Simulation summary

Formula & Symmetry & System & Method & Work function Φ [eV] \\
\hline
Zr4NiGe & I422 & (100) surface, 9.7 Å film & DFT (LDA) & 3.31 \\
MgYAl₄ & - & slab model of the (100) surface, about 9 Å thick ({11-20} on the underlying hexagonal axes), with Cd for the outermost Mg & DFT-PBEsol & 4.09 \\